DFT results

crystal, space group, theory, formation energy [eV per atom]
MgMn5O6, P21, r2SCANh, -2.15
delafossite YCuO₂, R3̄m, optB86b-vdW, -2.53
Zn2ZrTiN4, P3m1, HSEsol, -1.03
PuGeO₄, I4₁/a, r2SCAN+U, -2.73
Pd3SnGe2, Pnma, r2SCAN meta-GGA, -0.44
LaBiO₄, P2/c, HSE06+D3, -2.05
Sc₂V₂O₇, Fd3̄m, r2SCAN+U, -3.09
LiFe5As4, C2/m, r2SCAN meta-GGA, -0.17
PrCu₁₆Zn₇AlGe₇S₃₂, Cm, B3LYP, -0.68
BiMgSbO₆, P4₂nm, HSE06 hybrid DFT, -1.48
Sc3Se4, Cmmm, r2SCAN meta-GGA, -1.96
Ba₅Ru₂O₉I₂, P6₃/mmc, r2SCAN meta-GGA, -2.28
Al2TeSe2, I41md, r2SCAN+rVV10, -0.85
Mg4Fe8(PO4)(SO4)7F8, P1, r2SCAN+U, -2.08
ZnP3Cl2, P2, r2SCAN meta-GGA, -0.66
Yb₂GeS₄, Pnma, r2SCAN+rVV10, -1.60
NbW₃, Cmcm, r2SCAN meta-GGA, -0.05
Sr₂MgO₂Cl₂, I4/mmm, r2SCAN+rVV10, -2.99
HfTi₃Si₄O₁₆, P4̄m2, r2SCAN meta-GGA, -3.14
Hg₃Pd₂Ir₃Te₆, Cmcm, r2SCAN meta-GGA, -0.24
Mg15BeO16, F-43m, DFT-LDA, -2.40
TaIr4Ge, P21/m, r2SCAN meta-GGA, -0.52
KZr₂Ir₃Pd₂Al₂SbAs, P3m1, r2SCAN meta-GGA, -0.89
Gd₈V₇O₂₄, P1̄, r2SCAN meta-GGA, -3.26
TaNi₄PdTe₂, I4/mmm, r2SCAN meta-GGA, -0.27
NaDyO2, Fd-3m, r2SCAN+rVV10, -3.11
Cu2MoO4, I-4, r2SCAN meta-GGA, -1.33
Gd₄Pt₂N, Fd3̄m, r2SCAN meta-GGA, -1.21
Zr₂Nb₂Mn₃Fe₃Si₂, P6̄m2, r2SCAN meta-GGA, -0.35
Sr₇MgBe₁₃As₁₄, P3, r2SCAN meta-GGA, -0.74
ScRhO₃, R3c, HSE06 hybrid DFT, -2.31
Li6SrPb2O6, R-3, r2SCAN meta-GGA, -1.82